1. Hf2NbSi2Ge in No. 65: optB88-vdW (remark: doubtful: it includes the strain energy of another functional's geometry) heat of formation -0.33 eV atom⁻¹